DFT results

When a Zn atom (neighbours O at 1.84, 1.85 and 1.93 Å; nearest metal In at 2.95 Å; 3.83 Å from the defect) at interstitial H (charge +1; as a hydroxyl; nearest metals In at 2.6 Å, In at 2.6 Å, Zn at 3.7 Å, Zn at 3.7 Å and Zn at 3.8 Å) in amorphous InGaZnO4 of low density (4.75 g/cm³) is calculated with HSE06 ΔSCF on r²SCAN geometries (remark: not checked against measurements; a learned potential made the glass; without the cell's charged background, about 0.2 eV higher per unit of positive charge), the core-level Zn 2p binding-energy shift (relative to its element's mean in the defect-free film) is 0.73 eV.